Computed values

LDA gives a neutral C interstitial in Si2C (space group P2/m) (24-atom cell) a DOS within ~0.4 eV of E<sub>F</sub> of 0.157 states/eV per atom.